Computed values

Compound; System; Method; Remark; Result
α-Ga(100) grown on hexagonal BeO(10-10); -; r²SCAN+rVV10; this method failed a lab check: work of separation; work of separation (WoS) 0.47 J m-2
largely disordered Ba on top of a-ZrO2, interfacial oxygen 2 nm⁻²; -; r²SCAN with HSE06 band edges; "a learned potential made the glass; doubtful"; E_F − E_v at the interface 4.403 eV
cubic LaAlO3(110) (distorted by relaxation) grown on face-centered cubic Pt(110); -; r²SCAN+rVV10; this method missed its lab check; out-of-plane static ε_r of the film 29.7
bilayer In2Te5 (space group 15); -; r²SCAN+rVV10; this method failed a lab check: work of separation; reversible work of separation per unit interface area 0.285 J m-2
a-Si0.9Al0.1O0.43N1.01/4H-SiC stack; -; r²SCAN with hybrid band edges; "a learned potential made the glass; this method failed a lab check: barrier for electrons"; conduction band offset (CBO, Si0.9Al0.1O0.43N1.01 minus 4H-SiC) 1.694 eV
rhombohedral Al2O3(0001) grown on rhombohedral Tl2O(0001); -; r²SCAN+rVV10; -; "work of separation (WoS) 0.62 J m-2; minimum distance across the interface d_min 2.75 Å; interface dipole Δ -0.22 eV"
P-3m1 SrZn2P2(0001) on Fm-3m ZrO2(111); -; r²SCAN+rVV10; -; "work of separation (WoS) 0.57 J m-2; minimum distance across the interface d_min 2.03 Å; interface dipole Δ 0.79 eV"
RuO2(110)/1L-PtSe2; -; r²SCAN+rVV10; -; "unrelaxed work of separation W_sep 0.453 J m-2; monolayer–substrate separation 2.203 Å; contact work function 5.462 eV; sheet-induced vacuum level shift -0.178 eV"
P impurity on the Si site at the Al(001)/Si(001) interface; 2D concentration of 1.69×10¹⁴ atoms per cm²; HSE; "a lone dopant may differ; an idealized interface; the same calculation in r2SCAN failed its lab check"; electron Schottky barrier height shift, doped minus undoped -0.15 eV
TaRh3 on Ge(110); -; r²SCAN; -; interface energy 0.39 J m-2
ScB12/InAlAs2(110) Schottky junction; -; r²SCAN; -; interface energy 1.84 J m-2
TaN(10-11) (P-6m2) grown on tetragonal BaSe3(101); -; r²SCAN+rVV10; this method failed a lab check: work of separation; work of separation (WoS) 3.60 J m-2
tetragonal ZnGeAs2(101) grown on tetragonal ZnSiAs2(101), fit 2; -; r²SCAN+rVV10; -; "interfacial separation energy per unit area 1.81 J m-2; closest atomic contact across the interface 2.35 Å; interface dipole Δ -0.01 eV"
YH2/α-Ga2O3(0001) Schottky junction; -; r²SCAN; -; interface energy -4.03 J m-2
crystalline Ir3Ti on top of a-Al2O3; -; r²SCAN; a learned potential made the glass; "vacuum work function of the separated metal slab 4.387 eV; unrelaxed work of separation 2.904 J m-2"
tetragonal Ca4As2O(001)/monoclinic Y2SiO5(10-1) stack; -; r²SCAN+rVV10 with HSE06 band edges; -; "VBO (Ca4As2O − Y2SiO5) 3.91 eV; CBO (Ca4As2O − Y2SiO5) -0.80 eV"
junction between In0.25Al0.75As and In0.0625Al0.9375As0.4375Sb0.5625 (substrate: InP(110)); -; HSE06 with spin–orbit coupling; -; "CBO (In0.0625Al0.9375As0.4375Sb0.5625 − In0.25Al0.75As) 0.074 eV; VBO (In0.25Al0.75As − In0.0625Al0.9375As0.4375Sb0.5625) -0.442 eV; computed energy gap of In0.25Al0.75As 1.713 eV; computed energy gap of In0.0625Al0.9375As0.4375Sb0.5625 1.344 eV"
Au5Sn/4H-SiC(0001) Schottky junction; -; r²SCAN with HSE06 band edges; this method failed its lab check; "E_c − E_F at the interface 1.57 eV; E_F − E_v at the interface 1.56 eV"
V3Sn/Ga2AsSb(001) Schottky junction; -; r²SCAN; -; interface energy 0.61 J m-2
junction between In0.1875Al0.8125As0.5625Sb0.4375 and In0.4375Al0.5625As0.75Sb0.25 (substrate: InP(001)); -; HSE06 with spin–orbit coupling; -; "CBO (In0.4375Al0.5625As0.75Sb0.25 − In0.1875Al0.8125As0.5625Sb0.4375) -0.304 eV; VBO (In0.1875Al0.8125As0.5625Sb0.4375 − In0.4375Al0.5625As0.75Sb0.25) 0.002 eV; computed energy gap of In0.1875Al0.8125As0.5625Sb0.4375 1.549 eV; computed energy gap of In0.4375Al0.5625As0.75Sb0.25 1.247 eV"
orthorhombic IrSi(010) grown on tetragonal ZnSnP2(101); -; r²SCAN+rVV10; this method failed a lab check: work of separation; work of separation (WoS) 2.07 J m-2
P21/c ZrO2(11-1) on P4/ncc Sr3SiO5(101); -; r²SCAN+rVV10 with HSE06 band edges; -; "VBO (ZrO2 − Sr3SiO5) -0.27 eV; CBO (ZrO2 − Sr3SiO5) -0.68 eV"
Mo0.5W0.5S2 on HfSeS; -; r²SCAN+rVV10 with HSE06 band edges; this method failed a lab check: barrier for holes; VBO (HfSeS − Mo0.5W0.5S2) -0.059 eV
amorphous SiO2/largely crystalline HfO2 stack with an W–Ce oxide layer, 75% W and 25% Ce; -; r²SCAN with HSE06's opening; a learned potential made the glass; computed slab E_g 2.736 eV